Calculated properties

GGA-PBE predicts that InSc2Y2N5 [I4/mmm, #139] ((001) plane strained biaxially by -0.5%) has an a-axis lattice constant of 3.330 Å, a unit-cell edge length c of 23.71 Å, a ρ of 5.718 g cm⁻³, an average distance from each atom to its closest neighbor of 2.274 Å, a minimum distance from In to its nearest neighbors of 2.354 Å and a distance from In to its farthest first-shell neighbor of 2.527 Å.